Calculated properties

tetragonal GaCr$_{7}$ (I4/mmm)
functional: MACE-MPA-0 (machine-learned potential)
remark: without LO-TO splitting
ω$_{max}$(Γ): 302 1/cm

orthorhombic Zn$_{3}$HgBeSe$_{5}$ (Imm2)
functional: PBEsol
remark: without LO-TO splitting
ω$_{max}$(Γ): 492 1/cm

hexagonal HCoOCl (P6$_{3}$mc), parallel spin configuration
functional: MN15-L
magnetic moment per atom: 0.75 Bohr magnetons per atom

tetragonal AlCu$_{6}$Ge (P4/mmm)
functional: HSE06
computed band gap: 0.00 eV